Simulation summary

formula & space group & case & experiment & method & remark & result \\
\hline
CdPb$_{4}$S$_{5}$ & I4/mmm & -1% uniaxial strain along [100] & - & PET-OMAD-S (machine-learned potential) & - & strain energy per atom 0.366 meV/atom; axial stress under uniaxial loading (tensile positive) -0.476 GPa \\
SiP$_{2}$O$_{6}$F$_{2}$ & P$\bar{3}$ & -0.75% biaxial strain in the (0001) plane & - & HSE06+D3 & doubtful & directional harmonic mean hole mass ⟨1/m$_{h}$*⟩⁻¹ 2.639 m₀ \\
Na$_{2}$LaReN$_{4}$ & I$\bar{4}$ & - & - & PET-OMat-S (machine-learned potential) & without LO-TO splitting & highest optical phonon frequency at Γ 920 cm⁻¹ \\
YAuOS & Cmme & +2% biaxial strain in the (001) plane, other dimensions held & - & DFT-r2SCAN & - & m$_{e}$* 1.03 m₀ \\
Hf$_{2}$VS$_{2}$Se$_{4}$ & P$\bar{3}$m1 & - & - & DFT (LDA) & doubtful: it includes the strain energy of another functional's geometry & formation energy -1.19 eV per atom \\
C$_{18}$H$_{24}$N$_{2}$O$_{4}$ & P$\bar{1}$ & at 2 GPa & - & PBEsol+D3(BJ) & - & directional harmonic mean hole mass ⟨1/m$_{h}$*⟩⁻¹ 1.468 m₀ \\
Ba$_{2}$UCuS$_{6}$ & Fm$\bar{3}$m & - & - & DFT-PBEsol & - & theoretical density 5.512 g/cm3; avg. NN distance r$_{NN}$ 2.601 Å; length of lattice vector a 9.748 Å; Cu-site bond length averaged over the 6 nearest neighbours 2.375 Å \\
KCrSe$_{2}$ & R$\bar{3}$m & - & a = 3.798 Å & DFT-PBEsol & - & theoretical density 4.555 g/cm3; avg. NN distance r$_{NN}$ 2.712 Å; length of lattice vector a 3.793 Å; c lattice constant 21.86 Å; K-site bond length averaged over the 12 nearest neighbours 3.500 Å \\
Al7Sb5As2 & R3m & -2% biaxial strain in the (0001) plane & - & DFT-PBEsol & doubtful & m$_{e}$* 0.16 m₀ \\
Ag2B2S2TeSe & C2 & - & - & DFT-r2SCAN & - & m$_{e}$* 0.33 m₀ \\
In6Rh2Pt & P-3m1 & on the lattice of Mg6Rh2Pt & - & DFT (LDA) & - & N(E) within ~0.2 eV of E$_{F}$ 0.391 states/eV per atom \\
CaAu$_{5}$Si$_{2}$ & Immm & +0.5% uniaxial strain along [010] & - & DFT-HSE06 & - & volume per atom 19.1 Å³/atom \\
ZrAu2 & Cmmm & - & - & DFT-HSE06 & - & N(E) within ~0.4 eV of E$_{F}$ 0.471 states/eV per atom \\
ScTiRu & Pmmm & - & - & DFT-r2SCAN & - & theoretical density 6.270 g/cm3; avg. NN distance r$_{NN}$ 2.725 Å; length of lattice vector a 4.456 Å; b 4.476 Å; c lattice constant 10.30 Å; average distance from the Ti site to its first coordination shell 2.903 Å \\
Bi$_{2}$YInO$_{6}$ & Pc & +2.4% biaxial strain in the (001) plane, other dimensions held & - & DFT-PBEsol & - & m$_{e}$* 0.67 m₀ \\
CaPdAlGe & R3m & - & - & vdW-DF2 & - & formation energy -0.62 eV per atom \\